- monoclinic Na$_2$Po$_5$ (C2/m, monoclinic): r2SCAN+rVV10 avg. Im ε$_{inter}$ for λ from 800 to 2500 nm 16
- Ir3Pt (R-3m): DFT-r2SCAN avg. Im ε$_{inter}$ for λ from 800 to 2500 nm 93
- tetragonal ScIrAl$_5$ (P4/mmm, tetragonal): DFT-r2SCAN avg. Im ε$_{inter}$ for λ from 800 to 2500 nm 23
- tetragonal Mn$_2$Co$_2$Ni$_2$InGa (P$\bar{4}$m2, tetragonal): DFT-r2SCAN avg. Im ε$_{inter}$ for λ from 800 to 2500 nm 8.9
- tetragonal ScNbNi$_4$Al$_2$ (P4/mmm, tetragonal): DFT-r2SCAN avg. Im ε$_{inter}$ for λ from 800 to 2500 nm 27
- hexagonal Ir$_2$ZrSn (P6$_3$/mmc, hexagonal): DFT-r2SCAN avg. Im ε$_{inter}$ for λ from 800 to 2500 nm 25
- tetragonal CaCuSi$_3$ (I4mm, tetragonal): DFT-r2SCAN avg. Im ε$_{inter}$ for λ from 800 to 2500 nm 18
- Ta4Ga2CN (P-3m1): DFT-r2SCAN avg. Im ε$_{inter}$ for λ from 800 to 2500 nm 27
- orthorhombic Pd$_2$Tl (Pnma, orthorhombic): DFT-r2SCAN avg. Im ε$_{inter}$ for λ from 800 to 2500 nm 37
- L10 martensite Ni$_2$FeGa: DFT-r2SCAN avg. Im ε$_{inter}$ for λ from 800 to 2500 nm 14
- Ni4GeSi3 (Pm): DFT-r2SCAN avg. Im ε$_{inter}$ for λ from 800 to 2500 nm 15
- tetragonal Zr$_4$RuZn$_3$ (P4/mmm, tetragonal): DFT-r2SCAN avg. Im ε$_{inter}$ for λ from 800 to 2500 nm 35